ordered In0.25Ga0.25Al0.5Sb0.25As0.75 (No. 8) by DFT (LDA) → atomic volume 25.3 Å^3/atom
ScKO2 (No. 194), at the lattice parameters of KLuO2 by WC → calculated smallest direct gap 3.928 eV
ordered Y3MgAl0.5In1.5 (No. 107), at the lattice parameters of Y6Zn2AlIn3 by DFT-r2SCAN → calculated VBM–CBM gap 0.00 eV
ZnErAsO (No. 166), at the lattice parameters of LaZnAsO by DFT-HSE06 (remark: doubtful: the run may have ended in a false, metastable or unconverged electronic or spin state) → magnetization M 0.70 μB/atom
CuNa4KO2Se (No. 123) by DFT-PBEsol → static refractive index n(0) averaged over directions 1.909
Co3TiB (No. 221) by DFT-HSE06 (remark: doubtful: the average over energy may be far from the value at the Fermi level itself, and can even change the other way) → density of states N(E) averaged over approximately EF ± 0.2 eV 0.089 states/eV per atom
ordered Sc0.75In0.25N (No. 221) by PBEsol on HSE06 bands + SOC → direction-averaged μe at 300 K 346.1 cm2/V·s, μp at 300 K (isotropic average) 213.0 cm2/V·s
La6Tl4AlGa (C2/m) by DFT (LDA) (remark: doubtful: it includes the strain energy of another functional's geometry) → formation energy per atom -0.45 eV atom⁻¹
NiCoTe2O2 (No. 99), -1.2% equibiaxial strain in (001) by DFT-PBEsol → (001) out-of-plane strain 1.537 %
Sc2AgAsSe2 (No. 119), +1% strain applied along the [100] axis by DFT-r2SCAN → ΔE vs. the undeformed cell 0.254 meV/atom, applied uniaxial stress (σ > 0 for tension) 0.295 GPa
CoTiSi (No. 129), pressure: 5 GPa by DFT-PBEsol → lowest Γ-point phonon frequency excluding acoustic modes (imaginary reported as negative) 174.9 cm-1
ordered In0.25Al0.75P (No. 156), shear strain of +6.75% between the [0001] and [1-100] directions by GFN1-xTB (tight binding) → ΔE vs. the undeformed cell 8.210 meV/atom, stress in shear 1.709 GPa
PbSrSe2 (No. 123) by r²SCAN-L → reciprocal of the direction-averaged inverse hole effective mass 0.186 m0
ordered Ga0.4Al0.6P0.6As0.4 (No. 160), -0.5% equibiaxial strain in (0001) by DFT-PBEsol → lowest Γ-point phonon frequency excluding acoustic modes (imaginary reported as negative) 48.92 cm-1, ⟨ε∞⟩ 9.865, static refractive index n(0) averaged over directions 3.141
NiCu2Al3 (No. 74) by DFT-r2SCAN → formation energy per atom -0.30 eV atom⁻¹
ordered GaP0.75Sb0.25 (No. 156) by SCAN (remark: doubtful: it includes the strain energy of another functional's geometry) → formation energy per atom -0.31 eV atom⁻¹
Cu2AlNi (No. 119) by DFT-HSE06 → calculated VBM–CBM gap 0.00 eV
NbGa (Cmcm), -1.5% biaxial strain in the (010) plane by DFT-PBEsol → atomic volume 15.9 Å^3/atom
AlPS3Se (No. 1), +0.8% equibiaxial strain in (001) by MS-PBEl → calculated VBM–CBM gap 2.72 eV
Hg4Zn2Se5Te (No. 156), +2% equibiaxial strain in (10-10) by DFT-r2SCAN → atomic volume 28.7 Å^3/atom
F (No. 166) by SevenNet-l3i5+D3(BJ) (machine-learned potential) → atomic volume 16.4 Å^3/atom
MgRuSi2O6 (C2/m) by MVS → reciprocal of the direction-averaged inverse hole effective mass 2.209 m0
AlZr (P4/nmm) by DFT-PBEsol → intrinsic resistivity at 300 K 34.3 μΩ cm; vs experiment: AlZr (Cmcm): resistivity 105 μΩ cm (293 K)
Al3PdZr3Si2 (No. 189) by HSE12s+SOC → atomic volume 16.8 Å^3/atom
Hf6Sc2In (Immm) by rev-vdW-DF2 → calculated VBM–CBM gap 0.00 eV
Rb2LiIrI6 (P-3m1), at 4 GPa by DFT-HSE06 → calculated smallest direct gap 2.317 eV
In4GeSb2Se (No. 121) by PET-MAD-S 1.6+D3(BJ) (machine-learned potential) (remark: without LO-TO splitting) → highest phonon wavenumber at q = 0 (without LO–TO splitting) 226 cm-1
Rh2IrAl3 (P4/mmm) by rMS-RPBEl → calculated VBM–CBM gap 0.00 eV
CaRuNiSi2 (I-4m2), on the lattice of CaRuPtSi2 by DFT-PBEsol → ρ × λ parallel to the c axis 13.85 10⁻¹⁶ Ω m²
AgMnCaGe2 (No. 22) by DFT-r2SCAN → atomic volume 19.8 Å^3/atom
SnCa3F2 (No. 63) by DFT-HSE06 → calculated VBM–CBM gap 1.48 eV
In3Se2S2 (C2/m), -4.5% biaxial strain in the (001) plane, other dimensions held by DFT-PBEsol → density of states N(E) averaged over approximately EF ± 0.2 eV 0.171 states/eV per atom, ΔE vs. the undeformed cell 41.76 meV/atom, average in-plane stress (tensile positive) -7.280 GPa